DFT results

Calculations on Cm$_2$GeBr$_2$ (P$\bar{3}$m1) with r2SCAN+rVV10 yield an energy above the hull (EAH) of 0.0 meV atom⁻¹, a cohesive energy of the solid of 4.57 eV per atom, a calculated density of 7.95 g cm⁻³, a total magnetic moment of 0.00 μB per formula unit and an E$_{form}$ (SOC) of -1.487 eV per atom.
Calculations on cubic perovskite CsHgF3 (Pm-3m) with DFT (r2SCAN) yield an electric field gradient V$_{zz}$ at Cs of 0.00 ×10²¹ V/m², an electric field gradient V$_{zz}$ at Hg of 0.00 ×10²¹ V/m², an electric field gradient V$_{zz}$ at F of 12.0 ×10²¹ V/m² and an asymmetry parameter of the electric field gradient at F of 0.00.